ordered Ga$_{1.5}$Al$_{0.5}$BN$_3$ (Cm, #8) by r²SCAN => effective mass of electrons 0.37 m0
ordered ZnS$_{0.25}$Se$_{0.375}$Te$_{0.375}$ (Pm, #6), -1.5% equibiaxial strain in (001) by GLLB-SC => effective mass of electrons 0.13 m0